DFT results

1. amorphous multicomponent oxide with In, Ga and Zn cations in a mole ratio of 1:1:4, O atom (neighbours Zn at 1.95 Å (which has 4 O), In at 2.11 Å (5 O), In at 2.18 Å (5 O), Zn at 2.21 Å (5 O); 2.82 Å from the defect) at an O vacancy (charge +2; the missing O was bonded to 1 In and 3 Zn; nearest metals Zn at 2.4 Å, Zn at 2.4 Å, Zn at 2.4 Å, In at 2.6 Å and Zn at 3.1 Å), broadened by 1 eV, energy scale aligned to the experimental peak of ZnO: r2SCAN with a full core hole (remark: such values missed their lab check; a learned potential made the glass; includes a lasting rearrangement of the glass) O K-edge absorption onset at a cross section of 0.25 Mb 531.28 eV, spectral centroid Ec of the oxygen K-edge absorption in the range 528 to 548 eV 538.30 eV, energy position of peak 1 of 4 in the O K-edge X-ray absorption near-edge structure 532.7 eV, E_peak (O K-edge XAS, 2nd of 4 peaks) 537.6 eV, O K-edge absorption peak energy (3rd of 4 peaks) 540.1 eV, O K-edge XAS peak position (4th of 4 peaks) 544.3 eV
2. OH-covered m-HfO2(001) with 7.6 nm⁻² bridge-bonded OH, after one-for-one Br-for-OH exchange of 3.8 OH nm⁻², reaction OH(surface) + HBr(g) → Br(surface) + H2O(g), 1.05 nm² supercell: HSE06//r2SCAN+rVV10 (remark: not checked against measurements) mean ΔE_rxn from zero up to this coverage 0.00 eV, avg. reaction energy, initial coverage 1.9 nm⁻², final coverage as stated 0.04 eV
3. α-cristobalite SiO2(101) with 4.9 single silanols per nm², reaction O-SiH2I* + H2O + H2O → O-SiH2(OH)* + HI + H2O (co-reactant's ligand exchange; following O-H* + SiH2I2 → O-SiH2I* + HI; the grafted Si is bonded to one O of the surface), 1.63 nm² cell: rev-vdW-DF2//r2SCAN+rVV10 (remark: not checked against measurements) adsorption energy of both molecules together, before reaction, negative if bound -1.24 eV, energy of the separated products relative to the separated reactants -0.07 eV, best-site reaction energy including product desorption, from separated reactants to separated products (best of the sites found) -0.44 eV, reaction energy from separated reactants to adsorbed products, before desorption -1.10 eV, total E_des of the two product gases 1.03 eV
4. amorphous SiBCN with 8 at.% H (Si28B24N54C8H10 model), one Kr atom, at the limiting constriction of one cell, ringed by 8 Si, 3 B and 11 N atoms, centre 1.94 Å from the nearest atom of the unperturbed matrix, nearest contact Kr–H at 2.37 Å: r2SCAN on r2SCAN+rVV10 geometries (remark: not checked against measurements; the glass is a bond-switching model; counted from a lower form of the glass) diffusion barrier (highest point on the lowest-barrier path through the glass, relative to the lowest-energy site) 2.46 eV
5. a-InGaZnO4 (cooling rate 3 K/ps), O atom (bonded to 2 In and 2 Zn; 3.35 Å from the defect) at an O vacancy (charge +2; the missing O was bonded to 1 Ga and 2 Zn; nearest metals Ga at 2.0 Å, Zn at 2.1 Å, Zn at 2.7 Å, Ga at 3.1 Å and Ga at 3.1 Å): HSE06 on r2SCAN geometries (remark: such values missed their lab check; a learned potential made the glass; the structure isn't a minimum in HSE06; includes a lasting rearrangement of the glass) ¹⁷O quadrupole coupling C_Q (eQV_zz/h) -2.51 MHz
6. reaction TiCl* → Ti* + Cl* on Si-terminated C54-TiSi2(111) precovered with 8.8 Si per nm², supercell area of 1.36 nm²: r2SCAN+rVV10//rev-vdW-DF2 (remark: the same calculation in rev-vdW-DF2 missed its lab check on clean surfaces' barriers) forward activation barrier from the adsorbed reactant 1.07 eV, reverse barrier height, Eb,rev, from products at infinite separation on the surface 0.27 eV, transition-state destabilization relative to the clean surface, both energies referenced to the gas (positive = less stable) -0.38 eV
7. loss of one H atom from adsorbed C2H2 to the Al/Rh-terminated RhAl(110) surface, leaving CHC* and H*: harmonic transition-state theory on RPBE//rev-vdW-DF2 log₁₀ of the forward rate constant kf (s⁻¹) at 200 °C -0.7, log₁₀ of the forward rate constant kf (s⁻¹) at 300 °C 1.9, log₁₀ of the forward rate constant kf (s⁻¹) at 400 °C 3.8, log10 of the reverse reaction rate per site in s⁻¹ at unit coverages and 300 °C 5.1, base-10 logarithm of the reactive sticking coefficient at 300 °C -0.7
8. dissociative electron ionisation of an isolated AlH2(NCO) molecule into AlH(NCO)⁺, atomic hydrogen and 2 outgoing electrons: r2SCAN-D4//ωB97X-D3(BJ) (remark: not checked against measurements) reaction threshold energy from thermochemistry at 0 K 10.86 eV